DFT results

| Compound | Space group | Case | Theory | Cell parameter a [Å] | Unit cell dimension c [Å] | Mass density [g/cm³] | Average nearest-neighbor distance [Å] | Shortest O nearest-neighbour distance [Å] | Maximum distance from O to its first-shell neighbors [Å] |
|---|---|---|---|---|---|---|---|---|---|
| Ba2SrTi3O9 (barium strontium titanium oxide) | P-3m1, no. 164 | -1% uniaxial strain parallel to [11-20] | GGA-PBE | 5.661 | 6.944 | 5.636 | 2.157 | 1.987 | 2.014 |